Computed values

| Formula | Symmetry | Functional | Result |
|---|---|---|---|
| LiSc2Rh3 | P-3m1, #164 | r2SCAN | crystal elongation from the Wulff construction 1.03; equilibrium crystal shape (ECS) flatness 1; weighted surface energy of the Wulff shape 1.793 J m⁻²; formation energy of a 5 nm nanoparticle -0.569 eV per atom; degree of sphericity of the equilibrium crystal habit 0.97 |
| GdNiAl4 | Cmcm | r2SCAN | crystal elongation from the Wulff construction 1.01; equilibrium crystal shape (ECS) flatness 1.003; relative area of the most exposed facet family in the Wulff construction 36 %; weighted surface energy of the Wulff shape 1.50 J m⁻²; formation energy of a 5 nm nanoparticle -0.368 eV per atom; degree of sphericity of the equilibrium crystal habit 0.96 |